## alpha-Al₂O₃, iridium interstitial, charge +1, atom: Ir with 6 O at 2.01 to 2.54 Å and 2 Al at 2.20 to 2.36 Å, part of the defect
PBEsol ΔSCF on r2SCAN geometries results
remark: such values missed their lab check, which had only other elements; the frozen core may make Ir's shifts too large
core-level Ir 4f binding-energy shift (relative to Ir on Al's site at charge 0): -1.14 eV